DFT results

With r²SCAN, we obtain for CsBe2PH2 in No. 63 a m*h,a of 0.69 m_0 and a hole effective mass along [001] of 2.1 m_0.